Calculated properties

GGA-PBE predicts that a neutral gallium-site vacancy (site 4 of 6) in Ga2NP [P3m1, No. 156] (simulation box of 36 atoms) has a largest atomic shift in the host crystal of 0.441 angstrom.
GGA-PBEsol gives a neutral germanium interstitial in GeC (germanium carbide) [P-6m2, No. 187] (simulation box of 36 atoms) a largest atomic shift in the host crystal of 2.111 angstrom.
r²SCAN gives neutral hydrogen at an interstitial site in Ge2SiC3 [Cm, No. 8] (simulation box of 36 atoms) a largest atomic shift in the host crystal of 0.098 angstrom.
GGA-PBE gives a neutral oxygen-site vacancy (2-fold site) in HfSnSi2O8 [I-4m2, No. 119] (simulation box of 36 atoms) a largest atomic shift in the host crystal of 0.248 angstrom.
GGA-PBEsol predicts that a neutral oxygen interstitial in tetragonal barium titanate [P4mm, No. 99] (simulation box of 30 atoms) has a largest atomic shift in the host crystal of 0.734 angstrom.
rVV10 predicts that neutral hydrogen at an interstitial site in MoSTe [Cm, No. 8] (simulation box of 27 atoms) has a largest atomic shift in the host crystal of 0.058 angstrom.
GGA-PBEsol gives a neutral C interstitial in SnC [P63mc] (36-atom cell) a largest atomic shift in the host crystal of 0.597 angstrom.
GGA-PBEsol gives neutral hydrogen at an interstitial site in monoclinic sodium nickel oxide (simulation box of 36 atoms) a largest atomic shift in the host crystal of 0.302 angstrom.